Calculated properties

compound	system	functional	remark	result
buckled-dimer p(2×2) phase of the clean (100) face of silicon	Si2H6 adsorbed, simulation cell cross-section 1.18 nm²	transition-state theory on r²SCAN+rVV10	-	kB T² d ln k_des/dT for molecular desorption at 250 °C 0.54 eV; log10 of the pre-exponential factor for molecular desorption in s⁻¹ at 250 °C 15.8; log10 of the rate constant for non-dissociative desorption in s⁻¹ at 150 °C 9.3; log10 of the rate constant for non-dissociative desorption in s⁻¹ at 250 °C 10.6; log10 of the rate constant for non-dissociative desorption in s⁻¹ at 350 °C 11.4; log10 of the rate constant for non-dissociative desorption in s⁻¹ at 450 °C 12.0
interstitial H in amorphous Ga-Zn oxide (Ga:Zn = 1:5)	charge -1, with H bonded to Ga at 1.60 Å, Zn at 1.76 Å, and 2.52 Å from the nearest O	r2SCAN meta-GGA	a learned potential made the glass; this method's wavenumbers just missed their lab check	highest harmonic vibrational frequency of H 1788 cm⁻¹; Bader charge of H -0.43 e
Ir adatom on free-standing graphene with a hexavacancy (one six-membered ring missing) whose 6 rim atoms are replaced by O	-	RPBE on r²SCAN+rVV10 geometries	not checked against measurements; assumes that the spin changes freely	ΔE‡ for passage through the sheet, relative to the landing site 2.29 eV
monoclinic HfO2(010) between W(110) electrodes with 5.6 more O per nm²	W atom (bonded to 1 O at 2.41 Å, 8 W at 2.57 to 3.22 Å and 1 Al at 2.69 Å; bonded to the added Al; in the electrode's outer plane) at Al on W's site (in the electrode's outer plane) in a stack	r2SCAN meta-GGA	one small model of the interface	q_Bader(W) in the ground state -0.12 e